adsorbate-free Co (0001) facet, C atom (bonded to H, O and C, and to Co of the surface) of intact adsorbed butanal, coverage 1.19 per nm²
functional: r2SCAN ΔSCF on r2SCAN+rVV10 geometries
remark: its lab check passed, but had no case like this
C 1s binding energy (referenced to the Fermi level, calibrated to one measured line): 284.63 eV

beta-Si$_{3}$N$_{4}$, Se-for-N substitution, charge +2, spin 1/2, on the N site with 3 Si at a mean 1.73 Å, about C3h symmetry, nucleus: Si with 4 N at 1.72 to 1.78 Å, 3.39 Å from the atom with the most spin, mean of 6 alike
functional: HSE
Voronoi atomic spin population ρ: 0.000 electrons
net s-electron spin within the atom's projector augmented-wave sphere: -0.001 electrons
p-orbital spin population in the atom's PAW sphere: -0.001 electrons
d-orbital spin population in the atom's PAW sphere: 0.001 electrons

wurtzite GaN (space group P63mc), F on N's site next to Zn on Ga's site, charge 0, spin 1/2, about C1 symmetry, nucleus: Ga with 4 N at 1.94 to 1.95 Å, 3.16 Å from the atom with the most spin
functional: DD-PBE0 on HSE06 geometries
remark: this charge is never the stable one
C$_{Q}$(⁶⁹Ga): -2.96 MHz
Voronoi atomic spin population ρ: 0.010 electrons

amorphous oxide of In and Zn in the atomic ratio 1:2, O atom (bonded to 1 In and 3 Zn at 1.90 to 2.32 Å), defect-free, quenched sample 7
functional: LAK on r2SCAN geometries
remark: such values missed their lab check; a learned potential made the glass
¹⁷O quadrupolar coupling constant C_Q: 3.01 MHz

Re (space group P6$_{3}$/mmc), N in an interstitial position, most stable site, N next to 6 Re, N taken from N2 gas
functional: r²SCAN
remark: this method missed its lab check on heats of solution
dissolution energy neglecting zero-point vibrations: 0.20 eV
dissolution energy including zero-point vibrational energy: 0.23 eV

polar orthorhombic (Pca21) ZrO2 with N on 3.12% of the anion sites and compensating vacancies on 1.56% of the O sites, clamped to the polar phase's (001) plane at 0% biaxial strain, in its own lowest orientation, Zr32O61N2 cell
functional: HSE06 on r2SCAN+rVV10 geometries
remark: not checked against measurements
total energy difference with respect to the Pca2_1 ferroelectric film: 0.0 meV per formula unit

chlorine-doped 2H-MoSe$_{2}$ (P63/mmc) at a doping level of 3.2×10²⁰ atoms/cm³ (1% Se-site substitution), bulk layered crystal, periodic array of neutral dopants, at the undoped r2SCAN+rVV10 lattice, site symmetry 3m, no spin-orbit coupling
functional: TASK on r2SCAN+rVV10 geometries
remark: not checked against measurements; another form is close in energy, and other methods may prefer it; its carriers are neither clearly free nor bound
total magnetization per dopant atom: 0.95 μB
Cl magnetic moment: 0.03 μB
spin moment on the atoms adjacent to Cl: 0.90 μB

Zr(CH3O)(MeCp)(CH3) adsorbed on Al-terminated D023-ZrAl3(110)
functional: rev-vdW-DF2
remark: this method missed its lab check
formation energy relative to Zr(s), CH$_{4}$(g), H$_{2}$O(g) and H$_{2}$(g): 3.86 eV

amorphous SiO2 with 4.1 OH per nm², etch step (*O)3SiF + Cl2(g) → (*O)2SiClF + *OCl (Cl2 breaking the Si-O back bond), at the Si that starts bonded to F at 1.59, O at 1.60, O at 1.63 and O at 1.63 Å, whose 1.63 Å bond breaks, 1.45 nm² cell
functional: RPBE//r2SCAN+rVV10
remark: not checked against measurements; one patch of a glass that a learned potential made; one site of one small amorphous model; the reference surface relaxed to a lower form; the surface is metastable, as it has a lower form
pre-reaction adsorption energy (negative = favorable): 0.04 eV
product energy relative to the separated reactants: 1.01 eV
E(product) − E(separated reactants) at the best site found: 0.77 eV

AuAl2 (space group Fm-3m), In on Au's site
functional: RPBE on r2SCAN geometries
remark: not checked against measurements
dissolution energy of In with elemental bulk In and Au as reference states: 2.36 eV

Cd substituting for Ti at the (11-21)[1-100] symmetric tilt grain boundary in hcp Ti, one Cd atom per 0.25 nm² of boundary, pulled along its normal at 0 K with the lateral lattice held, 36-site bicrystal 5.1 Å across at its narrowest with boundaries 13 Å apart, strain counted from the clean bicrystal's length, tension positive
functional: r²SCAN
remark: a lower structure of the boundary may exist; the cell's two boundaries interact; the boundary hardly binds this guest, so it's unlikely to reach this coverage; not fully relaxed
normal stress at 16.5% strain: 10.3 GPa
normal stress at 18% strain: 9.9 GPa

a-Ga$_{2}$O$_{3}$, O atom (of those within 4 Å) whose 1s level changes most at an O vacancy holding one H (charge +1)
functional: LAK ΔSCF on r2SCAN geometries
remark: not checked against measurements; a learned potential made the glass; without the cell's charged background, about 0.2 eV higher per unit of positive charge; some sites include a lasting rearrangement of the glass
site-averaged O 1s CLS (24 sites, site BE minus mean O BE in the defect-free film): 0.40 eV
lowest O 1s core-level shift among 24 sites, relative to the mean O 1s binding energy of the defect-free film: -1.02 eV
maximum ΔE$_{B}$(O 1s) over 24 sites, referenced to the mean for O in the defect-free film: 1.20 eV